N_O in a-InGaZnO4 (cooling rate 270 K/ps), nearest neighbors of the original O atom: Ga (1.90 Å), Zn (1.98 Å), Zn (2.05 Å), In (2.19 Å) by HSE06 hybrid DFT (remark: a learned potential made the glass; not checked against measurements, and a related check on crystals missed; a single hole may be bound too weakly; one site in one model) => trap depth Ec − Et (+/0) 0.80 eV, trap depth Ec − Et (0/-) 0.84 eV, trap level Et − Ev (+/0) 1.82 eV, trap level Et − Ev (0/-) 1.79 eV